{"formula": "pristine Mo(110) after an uptake of 7.2 S atoms nm⁻²", "case": "recoil ejection of MoS from the surface, recoil of 11.58 eV along the outward normal given to the entire MoS group with the ligands it shares with neighbours, 10 Mo–Mo, 1 Mo–S and 3 S–Mo surface bonds, Mo 1.72 Å beneath the top atom, cell area 0.84 nm², 0 K, one trajectory", "xc": "r²SCAN molecular dynamics", "MoS kinetic energy perpendicular to the surface at 13.98 fs [eV]": 9.60, "MoS kinetic energy perpendicular to the surface at 27.99 fs [eV]": 7.26, "MoS kinetic energy perpendicular to the surface at 43.03 fs [eV]": 5.64, "MoS kinetic energy perpendicular to the surface at 60.42 fs [eV]": 4.48, "MoS kinetic energy perpendicular to the surface at 84.27 fs [eV]": 3.22, "MoS kinetic energy perpendicular to the surface at 108.74 fs [eV]": 2.36}